Calculated properties

Task: estimate the HLE17 result for RbFeO₆I (No. 149) (pressurized to 5 GPa).
Answer: calculated E_gap 1.0 eV

Q: What does HSE06 give for Mg7MnO8 (P4/mmm) (+0.5% uniaxial strain along [110])?
A: The largest atomic spin magnetic moment is 4.548 μ_B and the median energy of optical excitations is 14.49 eV.

Q: What does rev-vdW-DF2 give for Hf3SnSe7Te (P3m1)?
A: The formation energy is -1.0 eV atom⁻¹.

Q: What does HSE06 give for Ag₂AsOF₅ (No. 44) (-1% isotropic strain within the (001) plane)?
A: The d_max from F to its first coordination shell is 1.805 Å and the εzz (z normal to the (001) plane) is 1.025 %.

Q: What does LDA give for WCu₃ (No. 71)?
A: The electronic DOS in a window of about ±0.4 eV centered on the Fermi energy is 0.631 states/eV per atom.

Q: What does PBEsol give for tungsten trioxide (No. 167) (with the lattice vectors of TeO₃)?
A: The VRH shear modulus G is 84.84 GPa, the polycrystalline Young's modulus (Hill) is 186.9 GPa, the C11 is 183.9 GPa, the C12 is -49.26 GPa, the C13 is 63.25 GPa and the C33 is 279.9 GPa.

Q: What does PET-OMat-S (machine-learned potential) give for Cr₂Ir (No. 12)?
A: The formation energy is 0.0 eV atom⁻¹.

Task: estimate the r2SCAN result for Ti₂Co₃Rh₃ (No. 166).
Answer: density ρ 9.500 g cm⁻³, nearest-neighbor distance averaged over all atoms 2.607 Å, lattice parameter a 5.262 Å, c-axis lattice parameter 12.71 Å and ⟨d⟩ from the Co site to its 12 NNs 2.619 Å